First-principles data

- diffusion of Ge along the coincidence interface between Cu(111) and Ti-terminated TiN(111), 4:3 surface unit cells, twist angle 30°, in-plane strain in TiN of -2.4% and -2.4%: DFT-PBEsol (remark: the same calculation in r2SCAN missed its lab check; an idealized interface) migration barrier of the pair of substitutional Ge and a vacancy on Cu sites (along [-101]) 0.78 eV, migration barrier of the pair of substitutional Ge and a vacancy on Cu sites (along [1-21]) 0.78 eV